DFT results

r2SCAN+SOC run on Ga2S3 [R-3m] (remark: The undoped crystal's own electrons and holes change the coefficient by 10 μV/K or more up to 10¹⁹ per cm³ at 600 K and up to 10²⁰ at 900 K, and the second set's often at heavier doping and lower temperature too. Those values, of which some even have their sign reversed, hang on the gap, and on giving electrons and holes the same relaxation time. r2SCAN usually makes a gap too narrow. HSE06 gives these bands a gap of 1.01 eV) finished: relaxation-time-normalized electrical conductivity of the undoped crystal at 300 K = 0.00031 ×10¹⁸ per Ω m s, relaxation-time-normalized electrical conductivity of the undoped crystal at 600 K = 0.12 ×10¹⁸ per Ω m s, relaxation-time-normalized electrical conductivity of the undoped crystal at 900 K = 1.1 ×10¹⁸ per Ω m s
HSE06+SOC run on Ca3P4 [Fdd2] finished: relaxation-time-normalized electrical conductivity of the undoped crystal at 900 K = 0.0018 ×10¹⁸ per Ω m s